Crystal, Case, Theory, Remark, "E_HOMO − E_HOMO(polar Pca2_1 film), anion-aligned [eV]", "E_CBM − E_CBM(polar Pca21 film), aligned at the anions [eV]"
antipolar Pbca phase of Hf0.5Zr0.5O2 with Gd substituted on 6.25% of the cation sites and 1.56% of the O sites vacant for charge compensation, "+2% biaxial strain relative to the polar phase's (001) plane, lowest-energy orientation for this phase, one Hf15Zr15Gd2O63 SQS cell", HSE06 on r2SCAN+rVV10 geometries, not checked against measurements; 4f levels left out, -0.06, 0.15
polar orthorhombic Hf0.5Zr0.5O2 (space group 29) with cation-site Y at 12.5% and compensating O vacancies on 3.12% of the O sublattice, "+2% biaxial strain relative to the polar phase's (111) plane, lowest-energy orientation for this phase, one Hf14Zr14Y4O62 SQS cell", HSE06 on r2SCAN+rVV10 geometries, not checked against measurements; the polar phase is strongly distorted; the best-oriented polar phase is strongly distorted, 0.00, 0.00
antipolar Pbca phase of HfO2 with Sc substituted on 12.5% of the cation sites and 3.12% of the O sites vacant for charge compensation, "+2% biaxial strain relative to the polar phase's (001) plane, lowest-energy orientation for this phase, one Hf28Sc4O62 SQS cell", HSE06 on r2SCAN+rVV10 geometries, not checked against measurements, -0.04, -0.20